With DFT (r2SCAN), we obtain for Ta₈CsB₂Te₈ (space group P422) a mass density of 8.44 g/cc, an energy above the convex hull of competing phases of -15 meV per atom, a cohesive energy of 5.61 eV per atom and a N(EF) of 0.47 per eV per atom. Calculations on GaZnMg₂AgTe₅ (space group C222₁) with r²SCAN+rVV10 yield a mass density of 4.98 g/cc, an energy above the convex hull of competing phases of 16 meV per atom and a cohesive energy of 3.03 eV per atom. Calculations on Cs2Hf2O5 (space group C2/m) with DFT (r2SCAN) yield a mass density of 6.38 g/cc, an energy above the convex hull of competing phases of 39 meV per atom and a cohesive energy of 6.17 eV per atom. Calculations on Au₂MgF₈ (space group P2₁/c) with DFT (r2SCAN) yield a mass density of 6.17 g/cc, an energy above the convex hull of competing phases of -34 meV per atom and a cohesive energy of 3.33 eV per atom. With rev-vdW-DF2, we obtain for Al₃CuSi₂O₉ (space group Cm) a mass density of 3.44 g/cc and an energy above the convex hull of competing phases of 81 meV per atom. Calculations on CoTc₂V₂Si (space group P3̄m1) with DFT (r2SCAN) yield a mass density of 8.36 g/cc, an energy above the convex hull of competing phases of 23 meV per atom, a cohesive energy of 5.69 eV per atom and a N(EF) of 0.32 per eV per atom. When SnSe2 (P-3m1) is measured, the cohesive energy is 3.03 eV per atom (heats of formation). When SnSe2 (trigonal, P-3m1) is measured, the density is 6.01 g/cm³. Calculations on SnSe2 (space group Fd-3m) with r²SCAN+rVV10 yield a mass density of 5.73 g/cc, an energy above the convex hull of competing phases of 6 meV per atom and a cohesive energy of 3.37 eV per atom. Calculations on Sc₄Si₃ (space group I4̄3d) with DFT (r2SCAN) yield a mass density of 3.20 g/cc, an energy above the convex hull of competing phases of 63 meV per atom, a cohesive energy of 5.07 eV per atom and a N(EF) of 0.13 per eV per atom. With DFT (r2SCAN), we obtain for CaFe2B4 (space group Immm) a mass density of 4.51 g/cc, an energy above the convex hull of competing phases of 219 meV per atom, a cohesive energy of 5.29 eV per atom and a N(EF) of 0.28 per eV per atom. Calculations on ZnK₂B₂O₅ (space group C2/c) with DFT (r2SCAN) yield a mass density of 2.92 g/cc, an energy above the convex hull of competing phases of 19 meV per atom and a cohesive energy of 5.23 eV per atom. Calculations on Zr3NiO (space group Cmcm) with DFT (r2SCAN) yield a mass density of 7.21 g/cc, an energy above the convex hull of competing phases of -25 meV per atom, a cohesive energy of 6.31 eV per atom and a N(EF) of 0.63 per eV per atom. Calculations on W₇In₈Se₁₄S₈ (space group P6̄) with DFT (r2SCAN) yield a mass density of 6.10 g/cc, an energy above the convex hull of competing phases of 54 meV per atom and a cohesive energy of 4.31 eV per atom. Calculations on Ta₃InCdHgTl₂O₁₄ (space group C2/c) with r²SCAN+rVV10 yield a mass density of 9.38 g/cc, an energy above the convex hull of competing phases of 18 meV per atom and a cohesive energy of 5.47 eV per atom. Calculations on matlockite-type PbIF with r²SCAN+rVV10 yield a mass density of 7.43 g/cc, an energy above the convex hull of competing phases of -15 meV per atom and a cohesive energy of 3.50 eV per atom. With DFT (r2SCAN), we obtain for IrCo₂P₃I₅F₉ (space group C2) a mass density of 3.83 g/cc, an energy above the convex hull of competing phases of 17 meV per atom and a cohesive energy of 3.72 eV per atom. With r²SCAN+U, we obtain for FeSbO₃ (space group P2₁/c) a mass density of 5.70 g/cc.